Computed values

Task: estimate the r2SCAN result for Sr4Ge5Si2 in P2/m.
Answer: real relative permittivity (n² − k²) at 633 nm 0.60 and imaginary part of the dielectric function at 633 nm 16

Q: What does r2SCAN give for PdPtSb4 in P2_1/c?
A: The imaginary dielectric function ε_2 (interband only) at 3 eV is 24 and the imaginary dielectric function ε_2 (interband only) at 5 eV is 7.1.